DFT results

rock-salt MgO, Ga substitutional on Mg adjacent to a Sc substitutional on Mg (Ga_Mg–Sc_Mg), charge +1, spin 1/2, about C2v symmetry, nucleus: Mg with 6 O at 2.07 to 2.11 Å, 4.24 Å from the atom with the most spin, mean of 2 alike | HSE06 hybrid DFT (remark: this charge is never the stable one; the isotropic part lacks core polarization) | ²⁵Mg principal hyperfine coupling constant of smallest magnitude -5.82 MHz | intermediate-magnitude principal value of the ²⁵Mg hyperfine tensor -5.82 MHz | magnesium-25 hyperfine interaction along the principal axis of strongest coupling -6.81 MHz